DFT results

Calculations on AlGa₆Sb₇ (No. 44) (at 1.5 GPa) with LAK yield a mean atomic volume of 30 Å³/atom.